{"compound": "a Si dangling bond (backed by three O) near the interface of SiO2 on Si(110)", "system": "4.3 Å into the amorphous SiO2 from interface 2, total charge 0, reaction: Si-H + HCl → Si-Cl + H2", "method": "r²SCAN+rVV10", "remark": "one path at one site in one model; not checked against measurements", "reverse activation energy [eV]": 2.50}